## Au2AgZn [P4/mmm]
HSE06 results
near-Fermi-level density of states (DOS, window half-width ≈ 0.2 eV): 0.233 states/eV per atom
mean Fermi velocity ⟨v_F⟩: 12.90 10⁵ m/s